Simulation summary

GGA-PBE gives Ga-site Ge (GeGa) in GaAlS3 in C2/m (25% Ge) a unit cell dimension a of 15.63 Å, a lattice constant b of 3.644 Å, a unit cell dimension c of 7.156 Å, an average of the 4 shortest interatomic distances from the doping site of 2.398 Å and a relative change in volume per atom of 1.243 %.
GGA-PBE gives AgCuNiSn in F-43m a heat of formation of 0.01 eV per atom.
r²SCAN gives a (0 0 1)-oriented surface of m-hafnium oxide (5.3 Å film) an ionization energy of 7.38 eV.
GGA-PBEsol predicts that a (111) film of Sn (about 8 Å thick) has a work function Φ of 3.72 eV.